Compound, Method, "Log10 of the rate constant in cm³ molecule⁻¹ s⁻¹ (100 °C, high-pressure limit)", "Log10 of the rate constant in cm³ molecule⁻¹ s⁻¹ (200 °C, high-pressure limit)", "Log10 of the rate constant in cm³ molecule⁻¹ s⁻¹ (300 °C, high-pressure limit)", "Log10 of the rate constant in cm³ molecule⁻¹ s⁻¹ (400 °C, high-pressure limit)"
gas-phase abstraction pathway from SnCl2 + CH3 to SnCl + CH3Cl, transition-state theory with Eckart tunneling on PBE0-D3(BJ)//ωB97X-D3(BJ), -20.1, -18.5, -17.4, -16.7